First-principles data

* AcP (P63/mmc): the RPA on a second structure type (on r²SCAN's orbitals) relative energy of the rocksalt phase in the random-phase approximation -250 meV atom⁻¹